[v2-sregTM] FeSi2 [Fmmm, No. 69]: D(E) averaged from about 0.4 eV below to about 0.4 eV above EF = 0.316 states/eV per atom, maximum local spin moment = 1.134 μB
[HSE] ZrTaSn2S4Se4 [C2/m, No. 12]: D(E) averaged from about 0.4 eV below to about 0.4 eV above EF = 0.184 states/eV per atom
[HSE] Ta4Pd3Pt3 [Cmmm, No. 65]: D(E) averaged from about 0.4 eV below to about 0.4 eV above EF = 0.521 states/eV per atom, G_VRH = 92.67 GPa, VRH Young's modulus = 244.7 GPa, frequency of the highest optical mode at Γ in the computed cell = 203.2 cm⁻¹, Poisson's ratio νH in the Hill approximation = 0.320, isotropic aggregate VP = 4.537 km s⁻¹
[r2SCAN+rVV10] SrPd4O8 [R-3m, No. 166]: D(E) averaged from about 0.4 eV below to about 0.4 eV above EF = 0.792 states/eV per atom
[OFR2] HfTi5Mo2Ga4 [C2/m, No. 12], +1.6% biaxial strain in the (001) plane: D(E) averaged from about 0.4 eV below to about 0.4 eV above EF = 0.598 states/eV per atom
[HSE] Ir2CdAl [Cmmm, No. 65]: D(E) averaged from about 0.4 eV below to about 0.4 eV above EF = 0.234 states/eV per atom
[GGA-PBEsol] NiRh3Al8 [Pm-3m, No. 221]: D(E) averaged from about 0.4 eV below to about 0.4 eV above EF = 0.453 states/eV per atom
[optB88-vdW] WNb4 [P-1]: D(E) averaged from about 0.4 eV below to about 0.4 eV above EF = 1.156 states/eV per atom